Computed values

a HgI₂/GaSe heterobilayer was studied in r2SCAN+rVV10, where its binding energy per unit area equals 9.32 meV/Å^2, its separation between the two sheets equals 3.628 angstrom and its interface dipole Δ equals 0.044 eV.

PtTeS on HfSe2 was studied in r2SCAN+rVV10, where its binding energy per unit area equals 14.68 meV/Å^2, its separation between the two sheets equals 3.296 angstrom and its interface dipole Δ equals 0.132 eV.